Within DFT (r2SCAN), VWN2 [P-3m1] is found to have a DOS within ~0.2 eV of EF of 0.472 states/eV per atom and an average vF of 5.109 10⁵ m/s.

Within DFT-LDA, NbTaCN [P-6m2, No. 187] (+2% biaxial strain in (0001), no Poisson relaxation) is found to have a DOS within ~0.2 eV of EF of 0.519 states/eV per atom.

LiTiO2 [R3m] was studied in DFT (r2SCAN), where its DOS within ~0.2 eV of EF equals 0.395 states/eV per atom and its average vF equals 3.843 10⁵ m/s.

Within PBE+D3(BJ), CsAgF3 perovskite [I4/mcm] (+4.5% biaxial strain in the (001) plane) is found to have a DOS within ~0.2 eV of EF of 0.195 states/eV per atom.